Calculated properties

Q: What does r2SCAN meta-GGA give for Li2O (lithium oxide) (P6_3/mmc, no. 194)?
A: The magnetic moment per atom is 0.00 Bohr magnetons per atom.

Task: estimate the r2SCAN, for the best-conducting or the mean polarisation result for InLiMg (I4mm, no. 107).
Answer: lowest plasmon energy for the most conductive or the average polarisation 11.27 eV

Task: estimate the r2SCAN+rVV10 result for CN5Na3 (P-1, no. 2).
Answer: density ρ 1.99 g/cm³ and cohesive energy E_c 4.26 eV per atom

Q: What does r2SCAN meta-GGA give for Ti3Ni16Ru4P6 (R3m)?
A: The spin polarization of the current (negative for minority spin) is 0.0 %, the minimum plasma frequency over all directions is 0.79 eV, the ħω_p (largest principal component) is 0.98 eV, the resistivity–mean free path product is 64.0 10⁻¹⁶ Ω m², the resistivity–mean free path product along the most favorable axis is 57.3 10⁻¹⁶ Ω m² and the ρ × λ (worst-case axis) is 83.6 10⁻¹⁶ Ω m².